Calculated properties

- RbClF$_6$ (No. 166), on the lattice of RbBrF6: r2SCAN static dielectric constant 10.4
- Ba$_3$PdAs$_4$ (No. 71): r2SCAN volume 30.6 Å³ per atom
- Na$_3$P (sodium phosphide) (No. 191): r2SCAN+D3(BJ) calculated band gap 0.56 eV
- Fe5Rh (C2/m): r2SCAN volume 12.3 Å³ per atom
- Cd4SSe3 (R-3m): rev-vdW-DF2 volume 22.8 Å³ per atom
- YTlGeCl6 (P312), on the lattice of YTlGeBr6: HSE06 calculated smallest direct gap 4.824 eV
- MgTiRhIn (F-43m): PBEsol volume 16.4 Å³ per atom
- RhCu$_2$ (No. 12): PBEsol formation energy 0.10 eV per atom
- LaYO3 (P3m1), -1.5% biaxial strain in the (0001) plane: SCAN calculated smallest direct gap 4.938 eV
- KCdSb (P63/mmc): r2SCAN calculated smallest direct gap 0.516 eV
- InAl$_3$P$_3$Sb (No. 25), -1.5% biaxial strain in the (001) plane: HSE06 (remark: without LO-TO splitting) highest zone-center phonon frequency 445 cm⁻¹
- TiSiO$_4$ (titanium orthosilicate) (No. 82): HSE06 calculated band gap 5.94 eV